Simulation summary

crystal, symmetry, functional, mean atomic volume [Å³/atom]
Rh₂(TeO₃)₃, P6₃/m, r2SCAN, 15.4
SrV₂O₅, Pmmn, HSE06, 13.5